DFT results

Q: What does r²SCAN+rVV10 give for C$_{24}$H$_{26}$N$_2$O$_2$Si$_2$ (space group P-1)?
A: The energy above hull is 318 meV/atom, the cohesive energy is 4.89 eV/atom and the density is 1.25 g/cm³.

Q: What does DFT-r2SCAN give for YbRuIrGe$_2$ (space group I-4m2)?
A: The net moment is 0.04 μB per atom.